dangling bond on a silicon atom with two Si and one O nearest neighbors, in the vicinity of the Al2O3/Si(001) interface, 0.6 Å into the Si from interface 2, the lower (001) face of Si against Al2O3, total charge 0, reaction: Si• + HF → Si-F + H by r2SCAN+rVV10 + transition-state theory with a kT/h prefactor (remark: one path at one site in one model; the released atom ends up bonded, not free; an end point may not be fully relaxed; more than one step, with one saddle converged; not checked against measurements) => log10(k_rev/s⁻¹) with zero-point energy correction at 125 °C -8.8, log10(k_rev/s⁻¹) with zero-point energy correction at 400 °C 0.3
dangling bond on a silicon atom with two Si and one O nearest neighbors, in the vicinity of the HfO2/Si(001) interface, 0.6 Å into the Si from interface 2, the lower (001) face of Si against HfO2, total charge 0, reaction: among the atoms of Si-F + H2O, a step that breaks Si-F, Hf-O, O-Hf, Hf-O and O-H and forms Si-O, O-Hf, O-H, Hf-F and Hf-O by RPBE + transition-state theory with a kT/h prefactor (remark: one path at one site in one model; a more direct path may be much lower; an end point may not be fully relaxed; the products have a lower arrangement; not checked against measurements) => log10(k_rev/s⁻¹) with zero-point energy correction at 125 °C 8.0, log10(k_rev/s⁻¹) with zero-point energy correction at 400 °C 10.3
O dangling bond backed by one Si near the interface of SiO2 on Si0.5Ge0.5(001) with the in-plane lattice constant of Si, 5.3 Å into the amorphous SiO2 from interface 1, total charge 0, reaction: O-H + H′2 → O-H′ + HH′ by HSE06 + transition-state theory with a kT/h prefactor (remark: one path at one site in one model; the products have a lower arrangement; this method missed its lab check) => log10(k_rev/s⁻¹) with zero-point energy correction at 125 °C -23.2, log10(k_rev/s⁻¹) with zero-point energy correction at 400 °C -8.2
dangling bond on a silicon atom with two Si and one O nearest neighbors, in the vicinity of the HfSiO4/Si(001) interface, 0.7 Å into the Si from interface 1, the upper (001) face of Si against HfSiO4, total charge 0, reaction: among the atoms of Si• + HCl, a step that breaks O-Hf and O-H and forms Si-H and Si-Cl by LC-ωPBE + transition-state theory with a kT/h prefactor (remark: one path at one site in one model; a more direct path may be much lower; not checked against measurements) => log10(k_rev/s⁻¹) with zero-point energy correction at 125 °C -5.3, log10(k_rev/s⁻¹) with zero-point energy correction at 400 °C 2.4